Within r²SCAN, tetragonal Hf2CrIn (#123) is found to have a spectral reflectance R(λ) at 450 nm of 58 %, a spectral reflectance R(λ) at 550 nm of 50 %, a spectral reflectance R(λ) at 633 nm of 52 % and a spectral reflectance R(λ) at 650 nm of 52 %.
monoclinic AgCrI4 (#12) was studied in r2SCAN+U+rVV10, where its enthalpy of formation equals -0.42 eV atom⁻¹.
orthorhombic Sc5WRu6 (#65) was studied in r²SCAN, where its density of states at the Fermi level equals 0.42 per eV per atom.
Within r²SCAN, cubic Sc6Au2ON (#225) (remark: metallic, and in good metals electrons carry most of the heat) is found to have a Pugh's ratio B/G of 1.71, a longitudinal speed of sound of 5.76 km/s, a transverse wave speed cT of 3.30 km/s, a vm of 3.67 km/s, a Debye temperature of 428 K and a glass limit of κ_lat of 1.1 W/m-K.